Simulation summary

We ran r²SCAN ΔSCF on r²SCAN+rVV10 geometries on an O atom (bonded to C and Ti, and to 2 Mo of the surface) of intact adsorbed Ti(OiPr)4 on adsorbate-free Mo(110) (adsorbed at an areal density of 0.65/nm²) (remark: not checked against measurements) and found that its core-level O 1s binding-energy shift (relative to O bonded to C and Ti in gaseous Ti(OiPr)4, after adding the adsorbate-free surface's work function) is 0.34 eV, its initial-state part of the O 1s shift (relative to O bonded to C and Ti in gaseous Ti(OiPr)4, after adding the adsorbate-free surface's work function) is 2.68 eV and its final-state (screening) part of the O 1s shift (relative to O bonded to C and Ti in gaseous Ti(OiPr)4, after adding the adsorbate-free surface's work function) is -2.34 eV.
We ran HSE06 ΔSCF on r²SCAN geometries on the O atom (of those within 4 Å) whose 1s level changes most at an O vacancy (charge +2) in non-crystalline In-Zn oxide of metal composition In:Zn = 1:5 (remark: not checked against measurements; a learned potential made the glass; without the cell's charged background, about 0.2 eV higher per unit of positive charge; some sites aren't minima in HSE06; some sites include a lasting rearrangement of the glass) and found that its O 1s XPS binding-energy shift from the element's mean in the defect-free film (25-site average) is 0.36 eV, its O 1s core-level binding energy shift relative to the O average in the defect-free film (minimum over 25 sites) is -0.68 eV, its XPS binding-energy shift of O 1s from the oxygen average in the defect-free film (highest value among 25 sites) is 0.92 eV, its average O 1s BE shift for the 3 sites with 2 In and 2 Zn nearest neighbors (vs. the O mean in the defect-free film) is 0.19 eV, its average O 1s BE shift for the 11 sites with 1 In and 3 Zn nearest neighbors (vs. the O mean in the defect-free film) is 0.38 eV and its average O 1s binding energy shift of the 9 O atoms coordinated by 4 Zn, with respect to the O average in the defect-free film is 0.37 eV.
When an O atom (neighbours In at 2.05 Å (which has 5 O), In at 2.08 Å (5 O), In at 2.13 Å (6 O); 2.53 Å from the defect) at an O vacancy with one H 2.7 Å away (charge -1; as H on metal; the missing O was bonded to 1 Ga and 2 Zn; the metals nearest to the vacant site are Ga at 1.4 Å, Zn at 1.8 Å, Ga at 2.9 Å, Zn at 3.4 Å and Ga at 3.7 Å) in amorphous InGaZnO4 of low density (5.53 g/cm³) is calculated with HSE06 ΔSCF on r²SCAN geometries (remark: not checked against measurements; a learned potential made the glass; metals trap two of the electrons, and in HSE06 such forms are almost never as stable as charge +1; without the cell's charged background, about 0.2 eV higher per unit of positive charge), the ΔBE(O 1s) relative to the O mean in the defect-free film is -0.49 eV.
When an O atom (bonded to 1 H at 0.98 Å, 1 Fe at 2.18 Å and 2 In at 2.32 to 2.37 Å; bonded to the added H and Fe; 4.5 Å into the bixbyite In2O3 from the interface) at Fe on In's site with added H (charge +1; spin moment 5 μB; 3.8 Å into the bixbyite In2O3 from the interface) in a stack of amorphous Al$_2$O$_3$ on the (001) surface of bixbyite In$_2$O$_3$ is calculated with r²SCAN ΔSCF on HSE06 geometries (remark: atoms' shifts narrowly missed their lab check; one small model of the interface; the mean of any spin-split line), the ΔE$_B$(O 1s) relative to the same atom in the defect-free system is 1.93 eV.
We ran r²SCAN ΔSCF on HSE06 geometries on an O atom (bonded to 2 Si at 1.61 to 1.64 Å with an angle of 152°; 3.4 Å from the defect's centre; 0.6 Å into the amorphous Si4O5N2 from the interface) at an O vacancy with added H (charge +1; 0.1 Å into the Si from the interface) in a stack of Si$_4$O$_5$N$_2$ on (001) silicon (remark: atoms' shifts narrowly missed their lab check; one small model of the interface) and found that its ΔE$_B$(O 1s) relative to the same atom in the defect-free system is 0.66 eV.
We ran r²SCAN ΔSCF on HSE06 geometries on an O atom (bonded to 3 Zr at 2.11 to 2.23 Å; 4.4 Å from the defect's centre; 3.6 Å into the amorphous ZrO2 from the other interface) at an O vacancy (charge 0; 4.1 Å into the amorphous ZrO2 from the interface) in a stack of amorphous ZrO2 on amorphous Al2O3 (remark: atoms' shifts narrowly missed their lab check; one small model of the interface; includes a wider rearrangement of the stack) and found that its O 1s CLS vs. mean BE inside defect-free a-ZrO$_2$ is -0.19 eV.
When an O atom (bonded to 1 H at 1.00 Å, 1 Al at 1.84 Å and 1 Ga at 1.93 Å; bonded to the added H; 0.8 Å into the amorphous Al2O3 from the interface at the Ga face (0001) of GaN) at an O vacancy with added 2 H (charge +4; 1.7 Å into the amorphous Al2O3 from the interface at the Ga face (0001) of GaN) in a stack of Al2O3 on GaN(0001) is calculated with HSE06 ΔSCF (remark: atoms' shifts narrowly missed their lab check; one small model of the interface; the glass has partly ordered; includes a wider rearrangement of the stack; the passivant doesn't stay bonded at the defect), the ΔE$_B$(O 1s) relative to the same atom in the defect-free system is 3.23 eV.
We ran r²SCAN ΔSCF on an O atom (bonded to 2 Si at 1.62 to 1.65 Å with an angle of 127°; 2.8 Å from the defect's centre; 4.3 Å into the amorphous SiO2 from the electrode's outer plane) at N on O's site (1.9 Å into the amorphous SiO2 from the electrode's outer plane) in a stack of a-SiO$_2$ between two TiN(001) contacts (1.7 extra O/nm²) (remark: atoms' shifts narrowly missed their lab check; one small model of the interface; the shift's zero is unsure by a few tenths of an eV) and found that its O 1s core-level shift (CLS) referenced to the average binding energy 3 to 5.5 Å from the metal in amorphous SiO$_2$ with the defect absent is -0.25 eV.
When an O atom (bonded to 2 Ga at 1.83 to 1.87 Å and 1 Zn at 2.04 Å; 2.1 Å from the defect's centre; 2.2 Å into the amorphous InGaZnO4 from the interface) at an O vacancy (charge +2; 3.9 Å into the amorphous InGaZnO4 from the interface) in a stack of amorphous Al$_2$O$_3$/amorphous InGaZnO$_4$ heterostructure is calculated with PBEsol ΔSCF on HSE06 geometries (remark: atoms' shifts narrowly missed their lab check; one small model of the interface; includes a wider rearrangement of the stack; an unsure alignment), the O 1s CLS vs. mean BE inside defect-free a-InGaZnO$_4$ is 0.88 eV, the O 1s binding energy shift due to initial-state effects, relative to the line averaged over the interior of the amorphous InGaZnO$_4$ before the defect is introduced is 0.62 eV and the ΔBE(O 1s), final-state component, w.r.t. avg. BE inside defect-free a-InGaZnO$_4$ is 0.26 eV.
We ran r²SCAN ΔSCF on an O atom (bonded to 2 Hf at 2.06 to 2.33 Å and 3 Ti at 2.22 to 2.36 Å; 1.4 Å outside the electrode's outer plane) in a stack of amorphous HfO2 between TiN(111) electrodes with 5.2 more O per nm² (remark: atoms' shifts narrowly missed their lab check; one small model of the interface; the stack has a lower, rebuilt form; the shift's zero is unsure by a few tenths of an eV) and found that its oxygen 1s binding energy minus its average over the amorphous HfO$_2$ region 3 to 5.5 Å away from the metal is 0.14 eV.
We ran HSE06 ΔSCF on r²SCAN geometries on an O atom (neighbours Ga at 1.82 Å (which has 4 O), Zn at 2.07 Å (4 O), Zn at 2.15 Å (5 O), In at 2.22 Å (5 O); 3.13 Å from the defect) at an O vacancy holding one H (charge -1; as H on metal; the missing O was bonded to 2 Ga and 2 Zn; nearest metals Ga at 1.8 Å, Zn at 2.2 Å, Ga at 2.4 Å, Zn at 3.3 Å and Ga at 3.6 Å) in amorphous In-Ga-Zn oxide (In:Ga:Zn = 1:3:2) (remark: not checked against measurements; a learned potential made the glass; metals trap two of the electrons, and in HSE06 such forms are almost never as stable as charge +1; without the cell's charged background, about 0.2 eV higher per unit of positive charge) and found that its ΔBE(O 1s) relative to the O mean in the defect-free film is -0.95 eV.
When an O atom (neighbours Ga at 1.84 Å (which has 4 O), Ga at 1.90 Å (5 O), In at 2.13 Å (5 O)) in non-crystalline In-Ga oxide of metal composition In:Ga = 1:5 (defect-free quenched configuration #5) is calculated with LAK ΔSCF on r²SCAN geometries (remark: not checked against measurements; a learned potential made the glass), the ΔBE(O 1s) relative to the O mean in the defect-free film is 0.15 eV.
When an O atom (of a hydroxyl; neighbours Zn at 1.93 Å (which has 6 O), Zn at 2.02 Å (5 O); H at 0.967 Å; 0.97 Å from the defect) at interstitial H (charge -1; as a hydroxyl; nearest metals Zn at 2.3 Å, Zn at 2.4 Å, Zn at 2.6 Å, Ga at 2.8 Å and Ga at 3.5 Å) in amorphous oxide with a metal composition of In:Ga:Zn = 1:2:1 is calculated with HSE06 ΔSCF on r²SCAN geometries (remark: a learned potential made the glass; metals trap two of the electrons, and in HSE06 such forms are almost never as stable as charge +1; includes a lasting rearrangement of the glass; without the cell's charged background, about 0.2 eV higher per unit of positive charge), the ΔBE(O 1s) relative to the O mean in the defect-free film is 0.78 eV.
We ran PBEsol ΔSCF on r²SCAN+rVV10 geometries on an O atom (bonded to 3 Ir of the surface) of the adsorbed product of the step OH* → O* + H* (earlier: OH is adsorbed alone) on adsorbate-free Ir(111) (adsorbed at an areal density of 0.98/nm²) (remark: not checked against measurements; the product may have lower forms) and found that its O 1s BE shift from O with 2 bonded H neighbors in H$_2$O vapor (WF of the adsorbate-free surface added) is -3.77 eV.
We ran r²SCAN ΔSCF on a pair made of an Al monovacancy and a Hf-on-Al substitution in α-aluminum(III) oxide (charge -2, atom: O with 3 Al at 1.75 to 1.84 Å, 2.1 Å from the defect) (remark: such values missed their lab check) and found that its O 1s binding energy shift with respect to the pristine bulk is -1.69 eV, its O 1s initial-state CLS vs. defect-free bulk is -1.89 eV and its ΔE$_B$(O 1s) due to final-state effects (vs. the pristine host) is 0.20 eV.
We ran HSE06 ΔSCF on an O atom (bonded to 2 Si at 1.64 Å with an angle of 129°; 2.5 Å from the defect's centre; 1.8 Å into the Si from the interface) at a regular Si-Si bond with added NH (charge 0; 1.2 Å into the Si from the interface) in a stack of SiO2 on Si(001) (model 3) (remark: atoms' shifts narrowly missed their lab check; one small model of the interface; includes this model's interface dipole) and found that its O 1s CLS vs. mean BE inside defect-free a-SiO$_2$ is -1.47 eV.
We ran PBEsol ΔSCF on r²SCAN+rVV10 geometries on an O atom (bonded to C, and to La of the surface; accepting an H bond from O) of intact adsorbed acetylacetone (enol) on clean h-La$_2$O$_3$(0001) surface (adsorbed at an areal density of 0.83/nm²) (remark: not checked against measurements; at best metastable, as a reacted form is lower; a little less sure, as it converged slowly) and found that its O 1s binding energy shift relative to O bonded to C in gas-phase acetylacetone is -1.83 eV.
When an O atom (bonded to 3 Hf at 1.97 to 2.08 Å; 3.0 Å from the defect's centre; 0.6 Å into the amorphous HfO2 from the SiO2/HfO2 interface nearest the channel's upper face) at an O vacancy (charge +2; 1.6 Å into the amorphous HfO2 from the SiO2/HfO2 interface nearest the channel's upper face) in a stack of HfO$_2$/SiO$_2$/(001) Si heterostructure is calculated with PBEsol ΔSCF on HSE06 geometries (remark: atoms' shifts narrowly missed their lab check; one small model of the interface; includes a wider rearrangement of the stack; atoms move off their sites; the defect has rebonded away from its first site; a final state kept from drawing electrons into an empty level; includes this model's interface dipole; not converged with the cell's size), the O 1s core-level shift relative to the mean binding energy inside the defect-free amorphous SiO$_2$ on the channel's upper face is -0.80 eV and the initial-state part of the O 1s shift relative to the mean line inside the amorphous SiO$_2$ on the channel's upper face without the defect is 0.21 eV.
We ran LAK ΔSCF on r²SCAN geometries on an O atom (neighbours Ga at 1.81 Å (which has 4 O), Zn at 1.92 Å (4 O), Zn at 1.97 Å (4 O); 2.63 Å from the defect) at an O vacancy (charge +2; the missing O was bonded to 2 Ga and 2 Zn; nearest metals Ga at 2.0 Å, Zn at 2.4 Å, Ga at 2.8 Å, Zn at 2.9 Å and Zn at 3.3 Å) in amorphous oxide with a metal composition of In:Ga:Zn = 1:4:1 (remark: not checked against measurements; a learned potential made the glass; without the cell's charged background, about 0.2 eV higher per unit of positive charge) and found that its ΔBE(O 1s) relative to the O mean in the defect-free film is -0.16 eV.
When an O atom (bonded to 3 Si at 1.78 to 1.82 Å; 4.5 Å from the defect's centre; 5.6 Å into the amorphous SiO2 from the interface) at an O vacancy (charge +2; 4.3 Å into the amorphous SiO2 from the interface) in a stack of SiO2 on GaN(1-100) is calculated with r²SCAN ΔSCF on HSE06 geometries (remark: atoms' shifts narrowly missed their lab check; one small model of the interface; not converged with the cell's size), the O 1s CLS vs. mean BE inside defect-free a-SiO$_2$ is 2.89 eV.
We ran LAK ΔSCF on r²SCAN geometries on the O atom (of those within 4 Å) whose 1s level changes most at an O vacancy (charge 0) in amorphous oxide with a metal composition of In:Ga:Zn = 5:1:6 (remark: not checked against measurements; a learned potential made the glass; some sites may ionize in a larger cell; some sites include a lasting rearrangement of the glass) and found that its O 1s XPS binding-energy shift from the element's mean in the defect-free film (26-site average) is 0.12 eV, its O 1s core-level binding energy shift relative to the O average in the defect-free film (minimum over 26 sites) is -1.30 eV, its XPS binding-energy shift of O 1s from the oxygen average in the defect-free film (highest value among 26 sites) is 0.85 eV, its 1-standard-deviation spread of the O 1s XPS chemical shift over 26 sites is 0.45 eV, its average O 1s BE shift for the 3 sites with 1 Ga and 3 Zn nearest neighbors (vs. the O mean in the defect-free film) is 0.43 eV and its average O 1s binding energy shift of the 3 O atoms coordinated by 2 In, 1 Ga and 1 Zn, with respect to the O average in the defect-free film is 0.34 eV.
When an O atom (bonded to 1 H at 0.99 Å, 1 Si at 1.69 Å and 1 Zn at 2.05 Å; bonded to the added H; 0.2 Å into the amorphous InGaZnO4 from the interface) at an O vacancy with added H and F (charge +2; 0.3 Å into the amorphous InGaZnO4 from the interface) in a stack of amorphous SiO$_2$/amorphous InGaZnO$_4$ heterostructure is calculated with r²SCAN ΔSCF on HSE06 geometries (remark: atoms' shifts narrowly missed their lab check; one small model of the interface; includes a wider rearrangement of the stack), the O 1s CLS vs. mean BE inside defect-free a-InGaZnO$_4$ is 3.55 eV.
When an O atom (bonded to C, and to 3 Cu of the surface) of intact adsorbed OCH3 on bare Cu(111) (coverage 1.14 per nm²) is calculated with PBEsol ΔSCF on r²SCAN+rVV10 geometries (remark: not checked against measurements), the O 1s BE shift from O with 2 bonded H neighbors in H$_2$O vapor (WF of the adsorbate-free surface added) is -3.84 eV.
We ran PBEsol ΔSCF on HSE06 geometries on an O atom (bonded to 2 Si at 1.62 to 1.66 Å with an angle of 137°; 3.0 Å from the defect's centre; 0.8 Å into the amorphous SiO2 from the Si0.75Ge0.25/SiO2 interface at the channel's lower face) at a Si dangling bond (backed by two Ge and one O) with added OH (charge 0; 0.4 Å into the amorphous SiO2 from the Si0.75Ge0.25/SiO2 interface at the channel's lower face) in a stack of HfO$_2$/SiO$_2$/Si$_{0.75}$Ge$_{0.25}$(001) (channel strained to Si) (remark: atoms' shifts narrowly missed their lab check; one small model of the interface; the alloy is an ordered stand-in) and found that its O 1s core-level shift relative to the mean binding energy inside the defect-free amorphous SiO$_2$ on the channel's upper face is -0.48 eV, its initial-state part of the O 1s shift relative to the mean line inside the amorphous SiO$_2$ on the channel's upper face without the defect is 0.20 eV and its screening part of the O 1s core-level binding-energy shift vs. the average line in defect-free a-SiO$_2$ on the channel's upper face is -0.68 eV.
We ran HSE06 ΔSCF on r²SCAN geometries on an O atom (neighbours Ga at 1.76 Å (which has 3 O), Zn at 1.97 Å (4 O), Zn at 2.02 Å (5 O); 2.72 Å from the defect) at an O vacancy holding one H (charge +1; as H on metal; the missing O was bonded to 2 Ga and 1 Zn; nearest metals Ga at 1.7 Å, Zn at 2.1 Å, Ga at 2.4 Å, Zn at 3.5 Å and Zn at 3.6 Å) in amorphous oxide with a metal composition of In:Ga:Zn = 1:1:2 (remark: not checked against measurements; a learned potential made the glass; without the cell's charged background, about 0.2 eV higher per unit of positive charge) and found that its ΔBE(O 1s) relative to the O mean in the defect-free film is 0.12 eV.
When a pair made of an O monovacancy and a F-on-O substitution in cubic scandium sesquioxide (charge -1, atom: O with 4 Sc at 2.03 to 2.12 Å, 4.6 Å from the defect) is calculated with HSE06 ΔSCF on r²SCAN geometries (remark: such values missed their lab check), the O 1s binding energy shift with respect to the pristine bulk is -0.54 eV.
When an O atom (neighbours Ga at 1.86 Å (which has 5 O), Ga at 1.93 Å (5 O), In at 2.44 Å (6 O); 2.87 Å from the defect) at an O vacancy (charge +2; the missing O was bonded to 1 In and 2 Ga; nearest metals Ga at 2.1 Å, Ga at 2.4 Å, Ga at 2.8 Å, In at 3.2 Å and Ga at 3.4 Å) in amorphous In-Ga oxide (In:Ga = 1:2) is calculated with r²SCAN ΔSCF (remark: not checked against measurements; a learned potential made the glass; includes a lasting rearrangement of the glass; without the cell's charged background, about 0.2 eV higher per unit of positive charge), the ΔBE(O 1s) relative to the O mean in the defect-free film is -0.58 eV.
We ran HSE06 ΔSCF on r²SCAN+rVV10 geometries on an O atom (in C12H28HfO4; bonded to C and Hf; one of 3 alike) of reacted Hf(OiPr)4 (split into C9H21HfO3 (on O) and C3H7O (on Si)) on CH$_3$-terminated amorphous SiO$_2$ (4.1 Si-CH$_3$ nm⁻²) (adsorbed at an areal density of 0.34/nm²) (remark: not checked against measurements; one small patch, and a learned potential made the glass; other products may be lower) and found that its core-level O 1s binding-energy shift (relative to O bonded to C and Hf in gaseous Hf(OiPr)4) is -0.34 eV.
When Si on Y's site next to a vacancy of O in cubic Y2O3 (space group Ia-3) (charge +1, on the Y site with 6 O at 2.25 to 2.33 Å, atom: O with 1 Si at 1.73 Å and 3 Y at 2.37 to 2.51 Å, 1.7 Å from the defect) is calculated with PBEsol ΔSCF on r²SCAN geometries (remark: such values missed their lab check), the O 1s binding energy shift with respect to the pristine bulk is 0.89 eV.
We ran r²SCAN ΔSCF on an O atom (neighbours Zn at 2.00 Å (which has 4 O), In at 2.12 Å (5 O), In at 2.20 Å (4 O), Zn at 2.27 Å (5 O); 2.88 Å from the defect) at an O vacancy (charge 0; the missing O was bonded to 3 In and 1 Zn; nearest metals Zn at 1.9 Å, In at 1.9 Å, In at 2.1 Å, In at 2.3 Å and Ga at 3.3 Å) in amorphous oxide with a metal composition of In:Ga:Zn = 2:1:3 (remark: not checked against measurements; a learned potential made the glass) and found that its ΔBE(O 1s) relative to the O mean in the defect-free film is -0.74 eV.
We ran r²SCAN ΔSCF on an O atom (bonded to 2 Zr at 2.06 to 2.49 Å and 2 Hf at 2.16 to 2.23 Å; 2.3 Å from the defect's centre; 4.3 Å into the orthorhombic Hf0.5Zr0.5O2 from the electrode's outer plane that the polarization points towards) at an O vacancy (2.1 Å into the orthorhombic Hf0.5Zr0.5O2 from the electrode's outer plane that the polarization points towards) in a stack of o-phase Hf$_{0.5}$Zr$_{0.5}$O$_2$ with W(001) top and bottom electrodes and 6.0 added O per nm² (remark: atoms' shifts narrowly missed their lab check; one small model of the interface; the stack has a lower, rebuilt form) and found that its ΔE$_B$(O 1s) relative to the same atom in the defect-free system is 0.54 eV.
When an O atom (bonded to 1 Si at 1.61 Å and 1 As at 1.83 Å with an angle of 114°; bonded to the added As; 3.0 Å into the amorphous SiO2 from the interface at the Si face (0001) of 4H-SiC) at a Si dangling bond (backed by three O) with As in place of the Si (charge 0; 4.7 Å into the amorphous SiO2 from the interface at the Si face (0001) of 4H-SiC) in a stack of SiO$_2$/4H-SiC stack with (0001) and (000-1) interfaces is calculated with PBEsol ΔSCF on HSE06 geometries (remark: atoms' shifts narrowly missed their lab check; one small model of the interface), the O 1s CLS vs. mean BE inside defect-free a-SiO$_2$ is -0.79 eV, the O 1s binding energy shift due to initial-state effects, relative to the line averaged over the interior of the amorphous SiO$_2$ before the defect is introduced is -0.01 eV and the ΔBE(O 1s), final-state component, w.r.t. avg. BE inside defect-free a-SiO$_2$ is -0.78 eV.